## Ba₆ZnRu₂O₁₂ (C2/m, no. 12)
r2SCAN meta-GGA results
quadrupole coupling size (Ru): 36.5 MHz
highest NQR line (Ru): 10.8 MHz